crystal, system, method, remark, result
reaction Ti(cyclo[CCHCHCHCH])* → Ti* + cyclo[CCHCHCHCH]* on Si-terminated C54-TiSi2(111), -, RPBE//rev-vdW-DF2, this method puts whole depositions too far uphill; the surface itself rearranges, reaction energy for separately adsorbed reactants and products 1.70 eV
the reaction cyclo[C(CHCH2)CHCHCHCH]* → cyclo[C(CHCH)CHCHCHCH]* + H* on Ir(111), -, rev-vdW-DF2, not checked against measurements, reaction energy for separately adsorbed reactants and products 0.07 eV
clean Ru(0001), "reaction TiCl4 → TiCl3* + Cl* at a full inhibitor layer of acetic acid (bound by AcOH → C2H3O2* + ½ H2; 7.6 per nm²), less one molecule per cell,, 1.57 nm² cell", r2SCAN+rVV10, not checked against measurements; includes a rearrangement of the surface, "reaction energy before product desorption, relative to the separated reactants -0.75 eV"
reaction Hdmap* → dmap* + H* on Ni/Si-terminated NiSi(010) (axes b < a < c), "Hdmap: 1-dimethylamino-2-propanol, dmap: 1-dimethylamino-2-propoxide", rev-vdW-DF2, not checked against measurements, reaction energy for separately adsorbed reactants and products -1.28 eV
elementary step *RhO → *Rh + *O on Rh(111), -, rev-vdW-DF2, this method puts whole depositions too far uphill, reaction energy for separately adsorbed reactants and products -0.28 eV
"amorphous SiO2 dried to 1.4 free OH per nm², with strained Si atoms exposed", "reaction [C6H6N]* + Ru(tmm)(CO)3 → [C6H6N]Ru(tmm)(CO)2* + CO (Ru(tmm)(CO)3 = tricarbonyl(trimethylenemethane)ruthenium) at a full inhibitor layer of aniline (bound by aniline → C6H6N* + H*; 1.4 per nm²), 1.45 nm² cell", r2SCAN+rVV10, not checked against measurements; one patch of a glass that a learned potential made; the slab has a lower form, "reaction energy before product desorption, relative to the separated reactants 0.80 eV; E(separated products) − E(separated reactants) 1.03 eV"
decomposition of surface-bound SiH(CH3)3 to surface-bound Si(CH3)3 and hydrogen adatom on Co(0001), -, optB88-vdW//rev-vdW-DF2, not checked against measurements, reaction energy for separately adsorbed reactants and products -0.86 eV
elementary step SiI3CH2CHCH2* → CH2CHCH2* + SiI3* on Ni-terminated δ-phase Ni2Si(100) (b < a < c setting), -, r2SCAN+rVV10//rev-vdW-DF2, not checked against measurements, reaction energy for separately adsorbed reactants and products -1.32 eV
amorphous HfO2 surface with an OH density of 6.7 nm⁻², "reaction HfCp(NMe2)3 → HfCp(NMe2)3* (between the inhibitors; HfCp(NMe2)3 = (cyclopentadienyl)tris(dimethylamido)hafnium) at a full inhibitor layer of 1,3-dimethylimidazol-2-ylidene (bound by IMe + H* → C5H9N2*; 0.8 per nm²), 1.19 nm² cell", rev-vdW-DF2//r2SCAN+rVV10, not checked against measurements; one patch of a glass that a learned potential made, "reaction energy before product desorption, relative to the separated reactants -1.50 eV"
reaction Ru(tmm)* → Ru(CH2C(CH)CH2)* + H* on Al-terminated RuAl(100), tmm: trimethylenemethane, r2SCAN+rVV10//rev-vdW-DF2, this method puts whole depositions too far uphill, reaction energy for separately adsorbed reactants and products 1.13 eV
otherwise clean Si0.75Ge0.25(001)-2×1 with its in-plane lattice constant fixed to that of Si (strain −1.0%), "reaction Cl* + H* → HCl(g) (recombinative desorption) at the two atoms of one dimer (Si-Cl and Ge-H), 2.36 nm² cell", RPBE//r2SCAN+rVV10, not checked against measurements; one random arrangement of the alloy, "E_rxn to fully separated products 1.76 eV; reaction energy to the adsorbed products, before desorption 1.81 eV; desorption energy of the gaseous product -0.05 eV"
clean Mo(110), "reaction PhPO3H2 → C6H6O3P* + H* (by C-H scission; PhPO3H2 = phenylphosphonic acid), 1.12 nm² cell", r2SCAN+rVV10, not checked against measurements, "reaction energy before product desorption, relative to the separated reactants -4.39 eV"
reaction of adsorbed W(OH)F4 with adsorbed H to form adsorbed WF4 and adsorbed H2O on the Si-terminated (112) surface of WSi2 in the tetragonal structure, -, rev-vdW-DF2, this method puts whole depositions too far uphill, reaction energy for separately adsorbed reactants and products 1.32 eV
the reaction Al(Me-amd)I* → Al(Me-amd)* + I* on Al/Sc-terminated Al3Sc(111), "Me-amd: N,N'-dimethylacetamidinate", rev-vdW-DF2, this method puts whole depositions too far uphill, reaction energy for separately adsorbed reactants and products 0.07 eV
Si0.25Ge0.75(001)-(2×1) with H background coverage around the reaction site, "reaction Cl* + H* → HCl(g) (recombinative desorption) at the two atoms of one dimer (Si-Cl and Si-H), 2.51 nm² cell", HSE06-D3(BJ)//r2SCAN+rVV10, not checked against measurements; one random arrangement of the alloy, "E_rxn to fully separated products 2.96 eV; reaction energy to the adsorbed products, before desorption 2.63 eV; desorption energy of the gaseous product 0.32 eV"
otherwise H-covered Si(001)-2×1 with unrebonded SB steps, "reaction Br* + H* → HBr(g) (recombinative desorption) at two neighbouring atoms of a step's edge (Ge-Br and Ge-H), 4.73 nm² cell", r2SCAN+rVV10, "not checked against measurements; a state with two lone dangling bonds may have a lower, spin-polarized form", "reaction energy to the adsorbed products, before desorption 2.39 eV"
decomposition of *P2 to 2 *P over PtSi(011) with Si termination (axis convention b < a < c), -, optB88-vdW//rev-vdW-DF2, not checked against measurements, reaction energy for separately adsorbed reactants and products 0.58 eV
"SiN:H (Si-rich, amorphous, H content 13 at.%, model Si52N56H16)", "reaction Si-H + H2O → Si-OH + H2 of one molecule with one Si-H bond, at one 1.48 Å bond picked as typical, with the attacked Si bonded to 1 H and 3 N, and the leaving H to 1 Si", r2SCAN+rVV10, this method missed its lab check on reaction energies; the glass is a bond-switching model, "final-state energy relative to the free reactant molecule and pristine glass (by-product in the gas phase, negative if exoergic) -1.23 eV"
"H atom transfer from adsorbed SiHOCH3 to the Si-terminated NbSi2(10-12) surface, leaving SiOCH3*", -, rev-vdW-DF2, not checked against measurements; the surface itself rearranges, reaction energy for separately adsorbed reactants and products -0.35 eV
the reaction Ta(NH2)Cl4* → TaCl4* + NH2* on N-terminated ε-TaN(10-11), -, rev-vdW-DF2, this method puts whole depositions too far uphill; a bond is so stretched that an adsorbate may be little more than its pieces, reaction energy for separately adsorbed reactants and products -1.04 eV
amorphous Al2O3 surface with an OH density of 7.2 nm⁻², "reaction O-H* + Hf(OtBu)4 → O-Hf(OtBu)3* + tBuOH (Hf(OtBu)4 = tetrakis(tert-butoxo)hafnium), 2.22 nm² cell", rev-vdW-DF2//r2SCAN+rVV10, not checked against measurements; one patch of a glass that a learned potential made; other bonds change too; the slab has a lower form, "reaction energy before product desorption, relative to the separated reactants -1.78 eV; E(separated products) − E(separated reactants) -1.18 eV; desorption energy of the gaseous by-product 0.60 eV"
the reaction Ni(CH2CHCH2)(Cp)* → Ni(CH2CHCH)(Cp)* + H* on Ni(111), -, rev-vdW-DF2, this method puts whole depositions too far uphill, reaction energy for separately adsorbed reactants and products -1.61 eV
"H-covered Si(001)-(2×1) with unrebonded SB step edges, apart from the reacting sites", "reaction CH3* + H* → CH4(g) (recombinative desorption) at two neighbouring atoms of a step's edge (Si-CH3 and Si-H), 4.73 nm² cell", rev-vdW-DF2//r2SCAN+rVV10, "not checked against measurements; a state with two lone dangling bonds may have a lower, spin-polarized form; its electronic state is in doubt", "E_rxn to fully separated products 1.95 eV; reaction energy to the adsorbed products, before desorption 1.81 eV; desorption energy of the gaseous product 0.14 eV"
reaction Ru(tmm)(CO)3* → Ru(CH2C(CH)CH2)(CO)3* + H* on Ru/Si-terminated CsCl-type RuSi(110), tmm: trimethylenemethane, optB88-vdW//rev-vdW-DF2, this method puts whole depositions too far uphill, reaction energy for separately adsorbed reactants and products -1.24 eV
bare W(110), "reaction [C4H3N]H* + HfCp(NMe2)3 → [C4H3N]Hf(C5H5)(NMe2)2* + HNMe2 (HfCp(NMe2)3 = (cyclopentadienyl)tris(dimethylamido)hafnium) at a full inhibitor layer of pyrrole (bound by pyrrole → C4H4N* + ½ H2; 4.7 per nm²), 1.48 nm² cell", optB88-vdW//r2SCAN+rVV10, not checked against measurements, "reaction energy before product desorption, relative to the separated reactants -0.01 eV; E(separated products) − E(separated reactants) 0.18 eV"
"SiClCH3* ⟶ SiCH3* + Cl* at the Si-terminated (011) facet of RhSi (MnP structure type, lattice constants b < a < c)", -, rev-vdW-DF2, not checked against measurements, reaction energy for separately adsorbed reactants and products -0.01 eV
amorphous InGaZnO4 surface with an OH density of 6.9 nm⁻², "reaction O-H* + O-SiHCl2* → (O)2SiHCl* + HCl (later ligand exchange; following O-H* + SiHCl3 → O-SiHCl2* + HCl; the grafted Si is bonded to one O of the surface), 1.16 nm² cell", RPBE//r2SCAN+rVV10, not checked against measurements; may be largely strain; one patch of a glass that a learned potential made, "E_rxn to fully separated products 0.04 eV; reaction energy to the adsorbed products, before desorption -0.05 eV; desorption energy of the gaseous product 0.10 eV"
a-WO3 surface (4.1 OH nm⁻²) representing the native oxide of tungsten, "reaction butanal → butanal* (bound by its C and its O), 1.46 nm² cell", rev-vdW-DF2//r2SCAN+rVV10, not checked against measurements; one patch of a glass that a learned potential made, "reaction energy before product desorption, relative to the separated reactants -0.54 eV"
hydrogenated amorphous silicon carbonitride (SiCN:H) with 21% H (modelled as Si46N32C26H28), "reaction Si-C + HF → Si-F + H-C of one molecule with one Si-C bond, at one 1.96 Å bond picked for a low transition state, with the attacked Si bonded to 1 N and 3 C, and the leaving C to 4 Si at angles of 85°, 110° and 132° to the bond", rev-vdW-DF2 on r2SCAN+rVV10 geometries, the same calculation in r2SCAN+rVV10 missed its lab check on reaction energies; the glass is a bond-switching model; this glass's gap and easiest reactions may be those of defects, E(product) − E(empty glass) − E(free molecule) -0.60 eV
clean TiN(100), "reaction [C4H9O3P]H* + HfCl4 → [C4H9O3P]HfCl3* + HCl at a full inhibitor layer of butylphosphonic acid (bound by BuPO3H2 → PC4H10O3* + ½ H2; 5.6 per nm²), less one molecule per cell,, 1.78 nm² cell", optB88-vdW//r2SCAN+rVV10, not checked against measurements, "reaction energy before product desorption, relative to the separated reactants 0.61 eV"
vitreous Si3N4, "reaction Si-N + HF → Si-F + H-N of one molecule with one Si-N bond, at one 1.66 Å bond picked for a low product, with the attacked Si bonded to 4 N, and the leaving N to 2 Si at an angle of 113° to the bond", rev-vdW-DF2 on r2SCAN+rVV10 geometries, the same calculation in r2SCAN+rVV10 missed its lab check on reaction energies; a learned potential made the glass; the molecule splits at another bond first; the attacked bond doesn't fully break, E(product) − E(empty glass) − E(free molecule) -1.76 eV
formation of SiH* and H* from SiH2* on the Co/Si-terminated CoSi(100) slab at an initial coverage of 12.8 Si* per nm², 1.17 nm² cell, rev-vdW-DF2, "not checked against measurements; the surface itself rearranges; the layer rearranges into a higher form than its reference, and a lower one may exist", reaction energy for separately adsorbed reactants and products 0.26 eV